When Sr4EuCl10 (space group I4/mmm) is calculated with r2SCAN+rVV10, the electron mass (in the ab plane) is 0.66 m_e and the electron mass (along c) is 8.8 m_e.
When Cd₄SiS₆ (space group Cc, No. 9) is calculated with r²SCAN, the electron mass (along b) is 0.24 m_e and the electron mass (across that direction) is 0.23 m_e.
When layered Li2MnO3 (space group C2/m) is calculated with r2SCAN+U, the electron mass (along b) is 5.4 m_e and the electron mass (at 2° from a) is 6.1 m_e.
When iron(II,III) oxide (space group P2/m, No. 10) is calculated with r2SCAN+U, the electron mass (along b) is 1.5 m_e, the electron mass (at 20° from c) is 9.3 m_e and the electron mass (at 20° from the normal to the bc plane) is 21 m_e.
We ran r2SCAN+rVV10 on C₁₃H₁₀Br₂FNO (space group P-1, No. 2) and found that its electron mass (at 6° from [01−1]) is 1.9 m_e, its electron mass (at 19° from [111]) is 2.8 m_e and its electron mass (at 13° from the normal to the bc plane) is 9.0 m_e.
We ran r2SCAN+U+rVV10 on FeIrCl6 (space group P-31c) and found that its electron mass (in the ab plane) is 30 m_e.
We ran r2SCAN+U on SrTi4O8 (space group P-1) and found that its electron mass (along b) is 0.95 m_e, its electron mass (at 19° from the normal to the ab plane) is 7.4 m_e and its electron mass (at 21° from the normal to the bc plane) is 12 m_e.
When Ca₂SnRuO₆ (space group P2₁/c, No. 14) is calculated with r²SCAN, the electron mass (along b) is 3.6 m_e, the electron mass (at 14° from the normal to the bc plane) is 4.0 m_e and the electron mass (at 14° from c) is 8.3 m_e.
When Tl₃BiSb₂Te₆ (space group C2/m, No. 12) is calculated with r2SCAN+rVV10, the electron mass (at 3° from the normal to the ab plane) is 0.17 m_e and the electron mass (across that direction) is 0.13 m_e.
We ran r²SCAN on NaBiO₂ (space group C2/c, No. 15) and found that its electron mass (at 14° from the normal to the bc plane) is 0.28 m_e, its electron mass (along b) is 0.41 m_e and its electron mass (at 14° from c) is 0.85 m_e.
We ran r²SCAN on YCu₅S₄ (space group Immm, No. 71) and found that its electron mass (along a) is 0.092 m_e, its electron mass (along b) is 0.14 m_e and its electron mass (along c) is 0.24 m_e.
When Cs₂KNbTe₄ (space group I-42m, No. 121) is calculated with r2SCAN+rVV10, the electron mass (in the ab plane) is 0.82 m_e and the electron mass (along c) is 1.1 m_e.